Calculated properties

PBEsol gives La3GeS2 (space group P-3m1) a formation energy of -1.75 eV atom⁻¹.